Calculated properties

Cu₂CdI₃Br (Cm) by r2SCAN+rVV10 -> hull distance 57 meV per atom, energy of cohesion 2.64 eV/atom, density ρ 5.37 g cm⁻³, DFT+SOC formation energy -0.418 eV/atom
Y₁₂Co₆Pt (Im-3) by r²SCAN -> Co-projected spin moment magnitude from a calculation with spin-orbit coupling 0.91 μB, net spin moment with SOC 0.01 μB per formula unit
GaS (C2/m) by r2SCAN+rVV10 -> elastic tensor component C46 13.8 GPa
YZr₄Co₅ (P4/mmm) by r²SCAN -> unscreened plasma energy of the conduction electrons 3.93 eV, minimum Drude plasma frequency over polarization directions 3.38 eV, lowest plasmon energy 13.95 eV, solar absorptance of an opaque sample 49 %, luminous transmittance of a 10 nm thick film 24 %, width of the hyperbolic region 0.00 eV
FrTiVF₆ (Imma) by r2SCAN+U -> electron effective mass 6.70 m_e
Nd₂Ru₃Ge₅ (Ibam) by r²SCAN -> maximum ρλ over the transport axes 167 ×10⁻¹⁶ Ω m²
O3-type NaVS₂ by r²SCAN -> V-3d N(EF) per eV per V atom 0.42, S-3p N(EF) per eV per S atom 0.084
ordered W₀.₅Mo₀.₅Rh (Pmm2) by r²SCAN -> W-5d N(EF) per eV per W atom 0.73, Mo-4d N(EF) per eV per Mo atom 0.87, Rh-4d N(EF) per eV per Rh atom 0.45
CaCu₂In (Pmma) by r²SCAN -> cell volume per atom 19.1 Å³/atom
AgHfCl₆ (C2/m) by r2SCAN+rVV10 -> separation of the two highest valence bands in the VBM spin channel 0.08 eV
CrRh₂O₆ (P-31m) by r²SCAN -> Cr magnetic moment 1.92 μB, Rh magnetic moment -0.45 μB, O magnetic moment -0.20 μB
Ba₂GaSb₂ (C2/m) by r2SCAN+rVV10 -> normalized first moment of the occupied Sb 5s projected density of states about EF -8.98 eV, number of electrons in occupied 5p states per Sb atom 4.2, normalized first moment of the occupied Sb 5p projected density of states about EF -2.05 eV
RbNpWO₆ (Imma), recoil-free γ-ray resonance absorption by neptunium-237 by r²SCAN -> chemical isomer shift of neptunium with respect to NpAl₂ -40 mm/s
Ti₅Pd₄Pt (P4/mmm) by r²SCAN -> ħω_p 4.62 eV, square root of the mean-square Fermi velocity 4.06 ×10⁵ m/s, product of electrical resistivity ρ and carrier mean free path λ 9.82 ×10⁻¹⁶ Ω m², min. plasma freq. 4.49 eV, largest principal value of ωp 4.68 eV, best-axis ρλ 9.45 ×10⁻¹⁶ Ω m²
Mg₃Rh₂ZnIn₃ (P-62m) by r²SCAN -> Rh-4d N(EF) per eV per Rh atom 0.60, Zn-3d N(EF) per eV per Zn atom 0.008, In-5s N(EF) per eV per In atom 0.089, In-5p N(EF) per eV per In atom 0.48
RbY₂CuTe₄ (Cmcm) by r2SCAN+rVV10 -> average atomic basin volume of rubidium from Bader analysis 26.9 Å^3, average atomic basin volume of yttrium from Bader analysis 16.6 Å^3, average atomic basin volume of copper from Bader analysis 16.2 Å^3, average atomic basin volume of tellurium from Bader analysis 44.3 Å^3